Formula	Case	Functional	Remark	Stable charge with the Fermi level at the VBM of β-Ga2O3 [e]	Stable charge with the Fermi level at the CBM of β-Ga2O3 [e]
an O vacancy with added 2 H near the interface of amorphous Al2O3 on β-Ga2O3(-201)	3.1 Å into the amorphous Al2O3 from interface 1	HSE	one site in one model; shallow levels aren't counted; the passivant doesn't stay bonded at the defect; its depth differs with its charge	4	2
near-interface O vacancy in a-SiO₂/β-Ga₂O₃(-201)	interface 1, depth 3.0 Å into a-SiO₂, 2 silicon neighbors	HSE	one site in one model; shallow levels aren't counted	2	0.00